Simulation summary

1. La2CrO6 (space group C2/c), F substituting for O (site 3 of 3), 1 in 24: SOGGA net μ$_{spin}$ per cell 0.999 Bohr magnetons, maximum site-projected spin moment 0.700 Bohr magnetons
2. Ni$_{2}$InSnBi$_{2}$ (space group P4$_{2}$/mcm): BEEF-vdW (remark: doubtful: it includes the strain energy of another functional's geometry) formation energy per atom 0.01 eV atom⁻¹
3. Sr2P (space group Fd-3m), (110) surface, 11.0 Å film: MACE-MPA-0 (machine-learned potential) γ$_{surf}$ 0.57 J/m2
4. TiMoN (space group I4$_{1}$md), (110)-oriented surface, 5.9 Å film: DFT-LDA E$_{vac}$ − E$_{F}$ 3.84 eV
5. CsKZnSn (space group Amm2): DFT (r2SCAN) a-axis length 6.768 Å, cell length b 11.55 Å, unit-cell edge length c 8.276 Å
6. Fe4CoNi15 (space group P4/mmm): MS-PBEl average DOS within approximately ±0.4 eV of the Fermi level 0.748 states/eV per atom, spin polarisation of the electronic states near the Fermi level -61.62 %, maximum site-projected spin moment 3.079 Bohr magnetons
7. Na$_{2}$LaBiTe$_{4}$ (space group P2/m), neutral Bi self-interstitial, 32-atom cell, from the pure elements: SevenNet-0 (machine-learned potential) (remark: doubtful) defect formation enthalpy ΔH$_{f}$ 1.25 eV
8. Na6OTe2 (space group P-3m1), neutral Te vacancy, 27-atom cell, from the pure elements: hybrid DFT (HSE06) (remark: doubtful: it includes the strain energy of another functional's geometry) defect formation enthalpy ΔH$_{f}$ 4.10 eV
9. Al4TeS3Se2 (space group Cm): DFT (PBEsol) m$_{e}$* 0.35 mₑ
10. MgAl2O4 spinel (space group Fd-3m), Te substituting for Mg, 1 in 8: PET-MAD-S 1.6 (machine-learned potential) substitution energy E$_{sub}$ 9.73 eV
11. Ru$_{3}$GaAl$_{2}$ (space group Cmmm), (010)-oriented surface, 19.0 Å film: DFT (r2SCAN) E$_{vac}$ − E$_{F}$ 4.81 eV
12. KO (space group Cmce), (110)-oriented surface, 4.8 Å film: hybrid DFT (HSE06) theoretical E$_{gap}$ 2.26 eV
13. Zr$_{3}$C (space group R$\bar{3}$m), (11$\bar{2}$0)-oriented surface, 8.1 Å film: hybrid DFT (HSE06) theoretical E$_{gap}$ 0.00 eV
14. B$_{12}$SbP (space group R3m): DFT (PBEsol) average ε$_{∞}$ 7.952, polarization-averaged long-wavelength refractive index 2.820, signed birefringence (n$_{ε}$ − n$_{ω}$) 0.018
15. Sc2GeSb2Te7 (space group P-3m1), neutral O interstitial, 36-atom cell: MN12-SX theoretical maximum gap around the Fermi energy 0.754 eV, theoretical HOMO-LUMO energy gap ΔE$_{HL}$ 0.754 eV
16. Rh$_{3}$NiPt$_{3}$ (space group Cmcm): PBEsol+DMFT largest lasting magnetic moment of any d shell in the paramagnetic regime 0.349 Bohr magnetons, maximum equal-time d-shell moment 1.316 Bohr magnetons, m*/m$_{band}$ 1.380